[HSE03] GeSc2Se2Te2 (Imm2), (100) surface, 5.7 Å film: EA = 3.8 eV
[DFT-PBEsol] S3SnSr (Pnma), (010) surface, 5.8 Å film: EA = 4.5 eV
[DFT-PBE] MgTe2Zn (P3m1), (11-20) surface, 4.5 Å film: EA = 3.1 eV
[DFT-PBEsol] Ge4SSe3, neutral Se monovacancy (V(Se)) (site 2 of 3) in a sheet, 32-atom cell: EA = 3.7 eV
[DFT-r2SCAN] Li2MgO4Zr (I-4m2), (100) surface, 10.5 Å film: EA = 1.8 eV
[DFT-PBE] MgO2Zn (P3m1), (11-20) surface, 9.8 Å film: EA = 3.6 eV
[DFT (LDA)] plumbous bromide (PbBr2) (R-3m), atomically thin sheet, 5 layers: EA = 4.7 eV
[AM05] ClFLi2 (P4/mmm), (110) surface, 21.2 Å film: EA = 0.8 eV